{"compound": "a-InGaZnO (In:Ga:Zn = 1:1:2)", "system": "In atom (bonded to 6 O at 2.13 to 2.29 Å), defect-free, melt-quenched sample 8", "method": "LAK on r²SCAN geometries", "remark": "such values missed their lab check, which had only other elements; a learned potential made the glass", "quadrupole coupling C_Q of ¹¹⁵In [MHz]": 137}